First-principles data

- the reactant complex of the gas-phase abstraction Mo((CH3)3CN)2Cl2 + OH → Mo(CH3C(CH2)(CH3)N)((CH3)3CN)Cl2 + H2O, doublet: r2SCAN-D4//ωB97X-D3(BJ) (remark: not checked against measurements) ΔH(298 K) relative to separated reactants -146.0 kJ mol⁻¹